1. 2H-SiC (space group P63mc), (10-10) surface plane, d_slab = 10.7 Å, hydrogen termination: PET-OMAD-S (machine-learned potential) surface energy relative to the bulk and H2 molecules -0.028 J/m²
2. zinc-blende Si0.5Ge0.5 (space group F-43m), (110) surface plane, d_slab = 9.9 Å, hydrogen termination: SevenNet-l3i5 (machine-learned potential) surface energy relative to the bulk and H2 molecules 0.281 J/m²
3. R8 Ge, (11-20) surface plane, d_slab = 12.5 Å, hydrogen termination: GGA-PBE surface energy relative to the bulk and H2 molecules 0.475 J/m²
4. Si, (110) surface plane, d_slab = 9.7 Å, hydrogen termination: PET-OMat-S (machine-learned potential) surface energy relative to the bulk and H2 molecules 0.086 J/m²
5. hexagonal diamond Sn (space group P63/mmc), (0001) surface plane, d_slab = 7.6 Å, hydrogen termination: GGA-PBE (remark: doubtful: it includes the strain energy of another functional's geometry) surface energy relative to the bulk and H2 molecules 0.378 J/m²
6. ordered Ge0.25Si0.75 (space group P3m1), (11-20) surface plane, d_slab = 3.9 Å, hydrogen termination: GGA-PBE surface energy relative to the bulk and H2 molecules 0.171 J/m²
7. ordered Sn0.25Si0.75 (space group Pmma), (100) surface plane, d_slab = 5.9 Å, hydrogen termination: PET-OMAD-S (machine-learned potential) surface energy relative to the bulk and H2 molecules 0.162 J/m²
8. ordered Ge0.75Si0.25 (space group P3m1), (11-20) surface plane, d_slab = 7.9 Å, hydrogen termination: PET-OMat-S (machine-learned potential) surface energy relative to the bulk and H2 molecules 0.205 J/m²